KTaSiO5 (Pna21) by DFT (r2SCAN) → formation energy -2.99 eV per atom
CaLaNSe (R3m), temperature: 300 by Boltzmann equation in PET-MAD, on a structure that the potential relaxed and DFT didn't → mean lattice thermal conductivity at 300 K by the Boltzmann equation in a learned potential 4.36 W/(m K), lattice thermal conductivity in its best direction at 300 K by the Boltzmann equation in a learned potential 4.74 W/(m K), lattice thermal conductivity in its worst direction at 300 K by the Boltzmann equation in a learned potential 4.17 W/(m K), ratio of the best direction's lattice thermal conductivity to the worst's at 300 K by the Boltzmann equation in a learned potential 1.14, mean lattice thermal conductivity with one isotope of each element at 300 K by the Boltzmann equation in a learned potential 4.40 W/(m K), mean width of the phonons, as a share of their frequency, at 300 K by the Boltzmann equation in a learned potential 2.5 %
SrGaC3 (P6/mmm) by DFT (r2SCAN) → density 4.22 g/cm³, energy above competing phases -52 meV/atom, cohesive energy 5.78 eV/atom, states at Fermi level 0.23 per eV per atom
Li2TbIn (Fm-3m), temperature: 300 by a constant relaxation time in PBEsol with spin-orbit coupling → Seebeck coefficient without doping at 300 K -14 μV/K
Cu3TaTe2Se2 (Cmm2) by DFT (r2SCAN) → static dielectric constant 7.8
InGaTe2 (R3m) by HSE06+D3 → formation energy -0.36 eV per atom
C15 YIr2 by linear response in PBEsol → electron-phonon coupling λ 0.32
GdReH9 (P-6m2) by DFT (r2SCAN) → magnetic moment 0.00 μB per atom
Y5C3H4 (R-3m) by DFT (r2SCAN) (remark: the magnetic order is undecided) → magnetic moment 0.07 μB per atom
hexagonal cadmium sulphide by DFT (r2SCAN) → magnetic moment 0.00 μB per atom
La2NiOsSi6 (Amm2) by r2SCAN with spin-orbit coupling → mean spin splitting at the Fermi level in r2SCAN 58 meV
MgBeSi (P4/nmm) by DFT (PBEsol) → resistivity at 300 K of a square wire 8 nm wide 44.0 μΩ cm